Relaxed structures from a DFT study of the reaction Ta-O + HBr → Ta-Br + H-O of one molecule with one Ta-O bond in amorphous Ta2O5

They can include metastable forms, forms that only their symmetry keeps from distorting, and reference structures, such as a clean host or a free molecule. Many lattices were held, and may come from another functional. Learned potentials proposed many of the starting structures, and made any amorphous part.

A cell of the film after the reaction (1 Br, 1 H, 75 O and 30 Ta atoms), relaxed in r2SCAN+rVV10:
107
Lattice="11.6248 -0.4066 0.183 -0.3969 11.5827 -0.0749 0.1841 -0.0758 10.8159" pbc="T T T"
O 0.141 0.21 0.229
O 3.756 11.317 0.277
O 9.604 9.029 0.65
O 7.2 4.017 0.685
O 0.25 6.581 0.655
Ta 5.05 7.804 0.664
O 4.165 4.192 0.898
H 0.691 0.36 1.019
O 5.767 6.109 0.958
Ta 9.426 10.857 0.964
O 1.239 3.175 1.086
O 3.537 1.951 1.421
Ta 10.526 7.483 1.376
O 3.303 7.438 1.457
Ta 11.098 3.137 1.749
O 10.129 1.541 1.768
O 9.345 4.24 1.775
O 7.764 11.152 1.886
O 5.552 8.901 2.034
Ta 3.819 0.163 2.26
O 2.849 9.937 2.417
Ta 1.952 8.278 2.532
O 0.058 8.596 2.532
O 6.045 2.85 2.583
O 9.315 6.854 2.563
Ta 7.654 3.804 2.703
O 10.168 10.921 2.726
O 5.568 -0.176 2.814
Ta 4.239 3.358 2.755
O 1.579 6.401 3.158
O 2.173 0.531 3.301
O -0.075 4.186 3.252
O 7.793 8.693 3.32
Ta 6.478 10.126 3.301
Ta 9.296 0.634 3.558
O 8.533 2.455 3.639
O 7.549 5.318 3.723
O 4.252 1.668 3.81
O 2.548 3.514 3.79
O 4.846 4.907 3.756
Ta 1.419 4.995 4.308
Ta 8.228 7.149 4.301
O 7.968 -0.277 4.502
O 2.079 8.604 4.466
O 10.519 0.883 4.873
O 5.6 9.482 4.858
Ta 2.693 1.264 5.02
O 9.764 6.325 5.038
O 6.464 7.005 5.241
O 2.922 5.706 5.38
Ta 4.796 5.753 5.475
O 1.121 2.017 5.682
O 2.347 11.13 5.741
O 0.276 5.231 5.785
O 8.653 8.536 5.81
O -0.235 10.633 5.862
Ta 1.388 9.431 5.965
O 3.835 2.139 6.384
O 11.445 7.79 6.389
O 6.786 2.514 6.512
Ta 6.128 8.746 6.575
Ta 11.14 0.818 6.688
O 5.067 4.491 6.718
Ta 10.488 5.864 6.735
O 4.572 7.246 6.802
O 8.994 4.7 6.96
O 10.028 2.243 7.085
Ta 10.022 9.103 7.091
O 7.005 10.265 7.129
O 9.437 11.061 7.234
O 2.315 8.547 7.328
Ta 5.202 2.618 7.585
Ta 8.294 3.029 7.644
O 4.73 9.454 7.779
O 9.669 7.221 7.916
O 6.979 7.562 7.879
O 0.58 1.025 8.116
O -0.139 9.994 8.339
O 7.989 1.262 8.373
Ta 3.68 7.732 8.44
O 5.154 0.92 8.496
O 11.36 5.353 8.48
O 2.597 10.793 8.627
O 6.639 3.642 8.731
Ta 7.892 11.089 8.693
O 8.844 9.267 8.779
O 2.257 6.734 9.172
Ta 0.893 11.318 9.191
O 4.389 3.399 9.345
Ta 8.167 7.49 9.326
Ta 4.451 10.854 9.328
O 9.13 3.395 9.362
O 4.856 6.23 9.441
O 1.892 4.135 9.606
O 7.57 5.628 9.73
O 6.337 10.729 9.714
Ta 0.814 5.63 9.763
O 2.426 1.317 9.966
O 4.269 8.746 10.01
O 9.52 -0.047 10.192
Ta 5.743 4.757 10.229
O 9.679 6.501 10.569
O 6.985 8.178 10.567
Ta 2.94 2.897 10.656
Ta 9.055 4.625 10.693
O 11.058 3.959 10.813
Br 1.364 9.116 10.766

A cell of the film after the gas was taken out (75 O and 30 Ta atoms), relaxed in r2SCAN+rVV10:
105
Lattice="11.6248 -0.4066 0.183 -0.3969 11.5827 -0.0749 0.1841 -0.0758 10.8159" pbc="T T T"
O 4.456 0 0.418
O 0.355 6.997 0.495
O 7.13 4.034 0.622
O 9.532 9.076 0.607
O 4.18 4.104 0.807
Ta 4.983 7.811 0.758
O 1.09 2.954 0.873
O 5.662 6.087 0.967
Ta 9.786 10.932 0.96
Ta 10.466 7.587 1.333
O 3.319 1.948 1.503
O 3.23 7.449 1.629
Ta 11.076 3.091 1.708
O 9.23 4.013 1.699
O 10.188 1.422 1.75
O 2.733 10.049 1.86
O 0.19 9.084 1.972
O 7.753 11.122 2.004
O 5.48 8.949 2.096
Ta 3.805 0.207 2.312
O 5.954 2.706 2.411
Ta 1.899 8.494 2.531
Ta 7.504 3.723 2.608
Ta 4.181 3.42 2.743
O 9.535 6.859 2.693
O 10.073 10.804 2.813
O 5.424 -0.199 3.1
O 2.477 4.103 3.243
O 1.023 6.812 3.228
O 11.524 3.836 3.332
O 7.762 8.626 3.315
Ta 6.536 10.142 3.268
Ta 9.184 0.593 3.55
O 7.543 5.361 3.477
O 2.376 0.151 3.639
O 8.408 2.396 3.565
O 4.017 1.915 3.912
O 5.004 4.762 3.867
Ta 1.3 5.284 4.169
Ta 8.173 7.05 4.26
O 2.024 8.979 4.375
O 7.936 -0.287 4.609
O 10.515 0.959 4.779
O 5.686 9.42 4.893
O 2.927 5.9 5.118
O 9.601 6.254 5.162
Ta 2.731 1.118 5.268
O 6.473 6.881 5.258
Ta 4.778 5.753 5.505
O 1.154 1.978 5.58
O 0.267 5.255 5.747
O 8.547 8.554 5.853
O 11.231 10.253 5.936
Ta 1.276 9.432 6.072
O 11.364 7.775 6.281
O 2.222 11.133 6.273
O 3.85 2.089 6.495
O 6.839 2.541 6.536
Ta 11.114 0.721 6.575
Ta 6.173 8.773 6.599
O 4.924 4.461 6.75
Ta 10.495 5.86 6.801
O 4.629 7.23 6.85
O 9.991 2.153 7.046
Ta 9.928 9.093 7.046
O 9.049 4.674 7.098
O 2.378 8.424 7.151
O 7.007 10.293 7.205
O 9.417 11.061 7.305
Ta 5.256 2.615 7.632
Ta 8.348 2.976 7.683
O 4.736 9.475 7.808
O 0.591 1.019 7.988
O 9.693 7.247 7.952
O 6.997 7.598 7.963
O 0.16 9.896 8.076
O 5.186 0.869 8.474
O 7.978 1.269 8.502
O 11.462 5.385 8.48
Ta 3.734 7.831 8.458
O 6.666 3.656 8.747
O 8.923 9.289 8.831
Ta 7.912 11.087 8.796
O 2.627 10.382 9.119
Ta 0.975 11.316 9.059
O 4.401 3.372 9.312
O 2.218 7.051 9.27
O 9.236 3.378 9.417
O 4.791 6.233 9.407
Ta 8.154 7.542 9.415
Ta 4.511 10.891 9.44
O 2.566 1.332 9.678
O 7.579 5.653 9.742
O 2.052 4.351 9.805
Ta 0.895 5.798 9.793
O 6.374 10.601 9.763
O 4.34 8.753 10.116
Ta 5.707 4.768 10.195
O 9.378 -0.032 10.399
Ta 2.937 2.839 10.64
O 9.656 6.536 10.629
Ta 9.038 4.636 10.694
O 6.971 8.124 10.691
O 0.062 11.317 10.711
O 11.127 4.223 10.956

A cell of the film after the reaction (1 Br, 1 H, 75 O and 30 Ta atoms), relaxed in r2SCAN+rVV10:
107
Lattice="11.4141 -0.3485 -0.2164 -0.3485 11.3218 0.1298 -0.2164 0.1297 11.1286" pbc="T T T"
O 9.533 10.367 0.082
Ta 9.676 8.458 0.203
O 8.604 4.253 0.268
Ta 4.99 10.125 0.479
Ta 0.437 0.175 0.568
Ta 8.539 0.623 0.585
O 6.123 5.489 0.706
O -0.095 3.526 1.132
O 6.836 10.784 1.073
Ta 10.365 4.698 1.282
O 8.256 8.155 1.327
O 7.789 2.094 1.417
Ta 6.896 3.857 1.426
O 10.284 0.785 1.494
O 5.229 3.035 1.673
O 4.991 8.662 1.693
O 4.536 0.004 1.757
O 1.487 1.633 1.83
O 10.605 8.075 1.834
Ta 3.367 2.558 1.91
O 0.564 5.85 2.095
O 2.759 4.267 2.153
O 0.412 10.559 2.384
O 9.357 5.851 2.623
O 9.912 3.488 2.827
Ta 2.339 6.061 2.843
O 1.932 7.951 2.792
Ta -0.057 2.453 2.851
O 4.187 6.46 2.884
O 7.255 4.465 3.101
Ta 9.086 7.759 3.17
O 7.082 7.579 3.441
Ta 5.31 8 3.413
O 3.677 1.784 3.576
Ta 0.939 9.309 3.645
Ta 4.499 -0.024 3.712
O 8.895 9.722 3.71
O 10.655 0.998 4.04
O 5.363 9.844 3.953
O 2.559 10.263 3.959
O 0.975 3.39 4.101
O 6.22 1.028 4.188
Ta 8.883 4.634 4.29
O 10.811 7.908 4.256
O 8.432 2.782 4.725
O 2.059 5.793 4.669
O 8.763 6.671 4.855
O 10.67 4.774 4.991
Ta 9.629 10.775 5.039
O 4.364 7.853 5.157
O 0.1 10.46 5.258
Ta 7.065 1.851 5.565
O 4.183 0.071 5.768
Ta 0.897 4.35 5.812
O 1.587 8.271 5.754
O 8.637 0.477 5.979
O 5.676 3.054 6.027
O 7.966 4.788 6.027
O 4.226 5.374 6.144
Ta 3.07 6.984 6.138
O 2.546 3.238 6.178
O 9.616 9.491 6.483
Ta -0.145 8.84 6.573
Ta 8.52 6.417 6.799
Ta 4.142 3.687 6.936
O -0.04 3.4 7.104
O 1.619 5.678 7.119
O 10.348 6.943 7.052
O 7.269 7.726 7.128
O 6.52 0.684 7.192
Ta 4.721 -0.025 7.468
O 7.976 2.647 7.731
O 5.143 9.555 7.793
O 3.37 7.259 7.948
Ta 8.496 0.69 8.036
O 10.295 0.989 8.066
O 4.278 1.881 8.07
O 0.611 9.508 8.121
O 8.221 5.426 8.515
O 7.756 10.236 8.613
O 2.722 10.849 8.629
O 1.767 2.027 8.692
O 3.915 4.609 8.661
Ta 6.546 8.709 8.738
Ta 0.1 2.894 8.975
Ta 2.243 6.016 9.089
O 5.878 6.853 9.21
Ta 8.129 3.731 9.307
O 1.082 4.554 9.446
O 9.968 3.497 9.462
H 8.32 7.006 9.608
Ta 3.224 1.345 9.709
O 1.501 7.651 9.675
O 8.327 7.979 9.731
Ta 1.629 9.593 9.81
O 8.155 1.411 9.932
O 6.253 3.831 9.963
O 4.889 0.367 10.112
Ta 5.142 5.463 10.125
Br 10.518 6.363 10.383
O 5.907 9.246 10.389
O -0.094 1.693 10.515
O 1.992 0.152 10.73
O 3.381 5.977 10.655
O 3.199 9.383 10.821
O -0.014 9.758 10.906
O 3.199 2.583 11.074
